{"compound": "MgGeNSb", "space_group": "P3m1", "system": "neutral Ge interstitial, 36-atom cell, from the pure elements", "method": "DFT-r2SCAN", "formation energy [eV]": 1.40}
{"compound": "BiSbTe3", "space_group": "R3m", "system": "neutral Bi vacancy, 35-atom cell, from the pure elements", "method": "DFT (LDA)", "remark": "doubtful: it includes the strain energy of another functional's geometry", "formation energy [eV]": 2.15}
{"compound": "nitratine (NaNO3)", "system": "neutral point defect Vac_{Na}, supercell size: 40 atoms, reference: pure elements", "method": "PET-OMat-S (machine-learned potential)", "formation energy [eV]": 3.95}
{"compound": "Ta2NbC3 (tantalum niobium carbide)", "space_group": "P-3m1, #164", "system": "neutral point defect Vac_{Nb}, supercell size: 24 atoms, reference: pure elements", "method": "WC", "remark": "doubtful: it includes the strain energy of another functional's geometry", "formation energy [eV]": 4.81}